{"formula": "baddeleyite-type hafnium oxide", "case": "Os-for-Hf substitution, q = 0, S = 1, approximate C1 symmetry", "xc": "r²SCAN on HSE06 geometries", "net spin on all the Hf atoms [electrons]": 0.04, "net spin on all the O atoms [electrons]": 0.49, "net spin on all the Os atoms [electrons]": 1.47}